aqueous conversion of [Te(C4H3O6)(OH)4]⁻ (octahedral, singlet, ligand bound by 2 alcohol O, protonated at carboxyl O) to [Te(C4H3O6)(OH)4]⁻ (octahedral, singlet, ligand bound by 1 alcohol O and 1 carboxyl O, protonated at alcohol O), ligand, in any protonation state: L-tartrate by ωB97M-V/SMD//B3LYP-D4 with no outer waters (remark: not checked against measurements) => standard-state Gibbs free energy change (25 °C) -0.6 kJ mol⁻¹